## chalcopyrite AgInS2 [I-42d], (110) surface, 8.4 Å film
DFT-LDA results
electron affinity χ: 4.75 eV

## GaIn$_5$Se$_2$Te$_4$, isolated sheet
DFT (PBE) results
electron affinity χ: 3.89 eV

## rhombohedral CGePb$_2$ [R3m], (11$\bar{2}$0) surface plane, 4.0 Å film
DFT (PBEsol) results
electron affinity χ: 3.99 eV

## orthorhombic SiSn [Amm2], (010) surface plane, 16.9 Å film, hydrogen-capped
HSE06@PBE results
electron affinity χ: 3.46 eV

## α-PbO2-type germanium dioxide, (001) surface plane, 7.3 Å film
PBE0@PBE results
electron affinity χ: 4.56 eV

## Bi$_2$GeTe$_4$, sulfur on the tellurium site (next to 3 Bi) in a sheet, 1 in 16
DFT (PBE) results
remark: doubtful
electron affinity χ: 4.47 eV

## Pb3STe2 [P-3m1], (10-10) surface, 11.7 Å film
DFT (PBEsol) results
electron affinity χ: 4.22 eV

## CuPt-ordered GaInSb$_2$, (11$\bar{2}$0) surface plane, 4.5 Å film
DFT (PBEsol) results
electron affinity χ: 3.84 eV

## monoclinic Cl$_2$O$_2$PbSn [Pc], isolated sheet, 2 layers
rev-vdW-DF2 results
electron affinity χ: 5.10 eV

## tetragonal GeO$_4$Ti [I4$_1$/a], (001) surface plane, 7.7 Å film
DFT (PBEsol) results
electron affinity χ: 4.69 eV

## Ga2NP [R3m], (11-20) surface, 7.0 Å film
DFT-LDA results
electron affinity χ: 4.56 eV

## Zr3Cl2F4, sheet
DFT (PBE) results
electron affinity χ: 3.15 eV